formula & space group & system & theory & result & experiment \\
\hline
LiThCu4 & P6_3mc & - & r2SCAN meta-GGA & modulus of rigidity 39 GPa; Young's modulus 105 GPa & - \\
sodium yttrium sulfide & R-3m & - & r2SCAN meta-GGA & density 3.23 g cm⁻³; cohesive energy of the solid 4.92 eV/atom & - \\
HPO3 & P2_1 & - & r2SCAN+U+rVV10 & modulus of rigidity 21 GPa; Young's modulus 49 GPa & - \\
V3WRe4OsAl & I4/mmm & (116) face & r2SCAN meta-GGA & work function Φ 4.41 eV & - \\
AgCoSbTe3 & P2_1 & - & r2SCAN+rVV10 & bulk modulus B 75 GPa & - \\
Ni2AlSi & P6_3/mmc & - & r2SCAN meta-GGA & atomic volume 12.0 Å³ per atom & - \\
strontium magnesium tungstate & I4/m & - & r2SCAN+rVV10 & formation enthalpy -3.09 eV/atom & - \\
Mg5Zn7O12 & Pm & - & r2SCAN meta-GGA & ion-clamped dielectric constant (r²SCAN) 3.50 & - \\
CsCaAs & P4/nmm & - & r2SCAN+rVV10 & magnetic moment 0.00 μB/atom & - \\
MnGa4 & Im-3m & (110) face & RPBE & H adsorption energy (RPBE) -0.24 eV; RPBE E_ad(OH) -0.49 eV; difference in adsorption energy (H minus OH) calculated with the RPBE functional 0.25 eV & - \\
LiMgCd2ZnAlS6 & P1 & - & r2SCAN+rVV10 & formation enthalpy -1.18 eV/atom & - \\
YTi3O6 & P-1 & - & r2SCAN meta-GGA & modulus of rigidity 83 GPa; Young's modulus 210 GPa & - \\
tetragonal Fe2B & I4/mcm & (101) surface, slab: large & RPBE & O adsorption energy (RPBE) -0.80 eV & - \\
AgZr6P3S6 & P-31m & - & r2SCAN meta-GGA & bulk modulus B 58 GPa & - \\
MnCoPtGe & F-43m & - & r2SCAN meta-GGA & formation enthalpy -0.36 eV/atom & - \\
LiZn3InS5 & P1 & - & r2SCAN meta-GGA & modulus of rigidity 27 GPa; Young's modulus 71 GPa & - \\
scheelite-type calcium molybdate & - & - & r2SCAN meta-GGA & bulk modulus B 85 GPa & bulk modulus 81.5 GPa (scheelite, 298 K, isothermal, K' fixed at 4, high-pressure X-ray diffraction) \\
Li7TaO6 & R3 & - & r2SCAN meta-GGA & calculated energy gap 5.01 eV & - \\
Sc3Rh4Hg2H & I4/mmm & face: (0 0 1) & r2SCAN meta-GGA & Wulff-shape surface energy Σγ_hkl A_hkl/ΣA_hkl 0.75 J/m²; area fraction of the dominant facet family in the Wulff shape 59 %; degree of flatness of the equilibrium particle shape 3.15; degree of elongation of the equilibrium particle shape 1; sphericity (Wulff construction) 0.73; E_form (5 nm NP) -0.531 eV/atom & - \\
Li2Ni23O24 & P2/m & - & r2SCAN+U & bulk modulus B 202 GPa & - \\
ZrFe4P2 & P4_2/mnm & - & r2SCAN meta-GGA & maximum on-site magnetic moment 2.46 Bohr magnetons; μ_0M_s 1.22 T; spin polarization ratio at the Fermi energy (absolute value) 44 %; energy advantage of parallel spin alignment over the best alternative arrangement 36 meV per magnetic atom & - \\
ScH2I & P-3m1 & - & an optimally tuned hybrid (PBE-based, with a spin-orbit correction) & calculated band gap indirectness (E_dir − E_g) from the optimally tuned hybrid 0.21 eV & - \\
Mg7W3Mo3(OH)2N12 & P3m1 & - & r2SCAN+rVV10 & formation enthalpy -1.25 eV/atom & - \\
AgAlSeS & Pna2_1 & - & r2SCAN+rVV10 & formation enthalpy -0.80 eV/atom & - \\
Sr4Ti4O11 & Amm2 & - & r2SCAN meta-GGA & density 4.97 g cm⁻³; formation energy ΔE_cp relative to the most competing phases 35 meV per atom; cohesive energy of the solid 6.33 eV/atom; Fermi-level density of states 0.22 per eV per atom & - \\
RbHf2N3 & I4/mmm & (100) surface & r2SCAN meta-GGA & specific surface energy 1.24 J/m² & - \\
CsNb5W4Si18N36 & P-6 & - & r2SCAN meta-GGA & atomic volume 13.6 Å³ per atom & - \\
TiMo2O7F2 & C2/c & - & HSE06+D3 & calculated minimum vertical gap between the valence and conduction bands 3.10 eV; calculated SOC-corrected band gap 3.04 eV; density 4.21 g cm⁻³; formation energy ΔE_cp relative to the most competing phases 74 meV per atom & - \\
Cs2RbYH6 & Fm-3m & - & r2SCAN meta-GGA & magnetic moment 0.00 μB/atom & - \\
VMoC & Pna2_1 & - & r2SCAN meta-GGA & magnetic moment 0.00 μB/atom & - \\
ScGa3Al2 & P-3m1 & (0001) face & r2SCAN meta-GGA & specific surface energy 0.78 J/m² & - \\
Y2Pt & Pnma & (001) face & r2SCAN meta-GGA & specific surface energy 1.03 J/m² & - \\